DFT results

| formula | symmetry | method | result | experiment |
|---|---|---|---|---|
| ScIrSbTe5 | P1 | r2SCAN+rVV10 | ρ_calc 7.19 g cm⁻³; energy relative to the most stable decomposition products 103 meV per atom; cohesive energy (E_coh) 3.92 eV atom⁻¹ | - |
| LiGeTe2 | P-1 | r2SCAN+rVV10 | ρ_calc 4.91 g cm⁻³; energy relative to the most stable decomposition products -7 meV per atom; cohesive energy (E_coh) 3.16 eV atom⁻¹ | LiGeTe2 (triclinic): density 4.9 g/cm³ (X-ray density) |
| Sc2Cr3S12 (scandium chromium sulfide) | P321 | DFT-HSE06 | calculated E_gap 0.7 eV | - |
| Ag2ZnSnS3 (silver zinc tin sulfide) | Cc | r2SCAN+rVV10 | ρ_calc 5.56 g cm⁻³; cohesive energy (E_coh) 3.41 eV atom⁻¹ | - |
| ordered ZnTe0.5Se0.5 | P-4m2 | r2SCAN+rVV10 | volume 25 Å³ per atom | - |
| TaVSbTe6 | P-1 | r2SCAN+rVV10 | ρ_calc 6.88 g cm⁻³; energy relative to the most stable decomposition products 50 meV per atom; cohesive energy (E_coh) 3.77 eV atom⁻¹; total density of states (TDOS) at EF 0.18 per eV per atom | - |
| ZnIrAsO5 | Pnnm | the learned potential PET-MAD, at its own relaxed structure and not DFT's | volume V after geometry optimisation with a machine-learned force field 12.99 Å³ per atom; MLIP formation energy (MLIP-relaxed structures) -1.146 eV atom⁻¹; MLIP energy above competing phases (MLIP-relaxed structures) 139 meV per atom | - |
| W3Mn2C (tungsten manganese carbide) | P4_132 | DFT-r2SCAN | max. atomic moment 3.27 μ_B; magnetic polarization J 0.00 T; unsigned degree of spin polarisation at EF 0.00 %; FM stabilisation energy against the most favourable competing order -124 meV per magnetic atom | - |
| ZnGaF3 (zinc gallium fluoride) | R-3c | DFT-r2SCAN | total magnetic moment per atom 0.0 μB per atom | - |
| BaHfSnTe5 (barium hafnium tin telluride) | P2_1/m | DFT-r2SCAN | volume 38 Å³ per atom | - |
| MnTiN2 (manganese titanium nitride) | P2/c | DFT-r2SCAN | ΔEf -1.2 eV atom⁻¹ | - |
| wurtzite beryllium selenide | - | DFT-r2SCAN | K0 79 GPa | BeSe (F-43m): bulk modulus 92.2 GPa |